DFT results

- SnTaNbO6 (Cm), (010) surface, 3.8 Å film: DFT-LDA (remark: doubtful: it includes the strain energy of another functional's geometry) surface energy 0.73 J m-2
- Cs4K4TeSe3 (I4mm): evGW0@r²SCAN calculated energy band gap 3.31 eV
- Cu7GaSi2 (I4/mmm): HSE calculated energy band gap 0.00 eV
- Ge3P4 (P-43m), boron dopant on a germanium site, 1 out of 24: N12 calculated widest gap in the density of states around EF 0.216 eV, calculated HOMO-LUMO gap 0.000 eV
- Pb2GeTe2Se (C2/c): r²SCAN0 calculated energy band gap 1.51 eV
- Sr2Au4ZnSi3 (C222), tin dopant on a silicon site (5-fold site), 1 out of 9: HSE electronic DOS in a window of about ±0.4 eV centered on the Fermi energy 0.322 states/eV per atom
- Pb2SnS2Se (Pm), neutral O interstitial, 24-atom cell, from the pure elements: MACE-MPA-0 (machine-learned potential) defect formation enthalpy ΔHf -0.95 eV
- La2W2O9 (P-1), Y substituting for La (site 1 of 2), 1 in 4: r²SCAN+D3(BJ) ΔE_sub 0.59 eV
- Ti2WAl (Fm-3m): GGA-PBEsol average vF 3.178 10⁵ m/s
- In3AlP4 (R-3m), neutral P vacancy (next to 3 Al and 3 In), 32-atom cell: HSE electronic DOS in a window of about ±0.4 eV centered on the Fermi energy 0.233 states/eV per atom
- L12 TiAl3 (Pm-3m), germanium dopant on an aluminum site, 1 out of 24: SevenNet-0 (machine-learned potential) ΔE_sub 0.06 eV
- SrTeO4 (I41/a), neutral oxygen interstitial, supercell size: 24 atoms: r²SCAN maximum host-atom displacement 1.233 Å
- Ti2TaRu6Al3 (P-3m1), (10-10) surface, 3.7 Å film: r²SCAN workfunction 4.28 eV
- Hf4CuGaC2 (P-6m2), Zn substituting for Cu, 1 in 4: MS0 electronic DOS in a window of about ±0.4 eV centered on the Fermi energy 0.470 states/eV per atom
- TaIrZn2 (F-43m), aluminum dopant on a zinc site (next to 4 Ir and 4 Zn), 1 out of 16: LMBJ (remark: doubtful: the moment doesn't fit the electron count, so bands are partly filled on this k-mesh) total magnetization of the cell 0.776 μ_B, maximum local spin moment 0.066 μ_B
- Nb3B2 (P4/mbm), (101) facet, 8.7 Å thick: HISS calculated energy band gap 0.00 eV [experiment: bulk Nb3B2 (P4/mbm): band gap 0 eV (metallic, no gap)]
- SrZrPt2, (110) film, about 10 Å thick (on the ordered crystal's own axes), with Ba for the outermost Sr: HSE electronic DOS in a window of about ±0.2 eV centered on the Fermi energy 0.417 states/eV per atom
- Sc2ZrN3, (001) film, about 10 Å thick ({110} on the underlying cubic axes), with In for the outermost Sc: HSE electronic DOS in a window of about ±0.2 eV centered on the Fermi energy 0.166 states/eV per atom
- Sn2Ge2SSe7 (P1), Cl substituting for Se (site 6 of 7), 1 in 14: HSE06+D3(BJ) calculated widest gap in the density of states around EF 0.454 eV, calculated HOMO-LUMO gap 0.000 eV
- MgSc2Zn (P4mm), Ga substituting for Zn, 1 in 8: HISS electronic DOS in a window of about ±0.4 eV centered on the Fermi energy 0.556 states/eV per atom
- Rb3K3Cd6As4P2 (C2/m): HSE ΔEf -0.44 eV per atom
- SrAgBi (P4/nmm), (001) surface, 7.5 Å film: r²SCAN electron affinity χ 2.32 eV
- SrPdCuGe2 (I-4m2), (100) facet, 6.5 Å thick: r²SCAN calculated energy band gap 0.00 eV
- delafossite LaCuO2 (R-3m), Na substituting for La, 1 in 8: r²SCAN ΔE_sub 7.38 eV
- BaSr2FeO5 (Immm), (010) facet, 11.7 Å thick: GGA-PBEsol magnetization M 0.44 μ_B/atom
- Pb2Sn2SSe3 (P4mm): DFT-LDA (remark: doubtful: it includes the strain energy of another functional's geometry) ΔEf -0.56 eV per atom
- Co3Cu4 (R3m), (11-20) facet, 3.7 Å thick: r²SCAN surface energy 2.13 J m-2
- Cr2Rh3Pt4 (C2/m), (001) facet, 15.3 Å thick: r²SCAN (remark: not the ground state; doubtful) electronic DOS in a window of about ±0.2 eV centered on the Fermi energy 1.103 states/eV per atom, spin polarization near the Fermi level 35.42 %, maximum local spin moment 3.215 μ_B
- Hf3RhCu2 (P4/mmm): r²SCAN+SOC (remark: doubtful: it includes the strain energy of another functional's geometry) ΔEf -0.36 eV per atom
- VMo4 (R-3m), (0001) facet, 17.9 Å thick: r²SCAN+SOC (remark: doubtful: it includes the strain energy of another functional's geometry) surface energy 3.34 J m-2
- BaV2F12 (P1): vdW-DF calculated energy band gap 3.17 eV
- Sr2CdO3 (P-3m1), (10-10) surface, 9.2 Å film: SCAN+rVV10 electron affinity χ 2.38 eV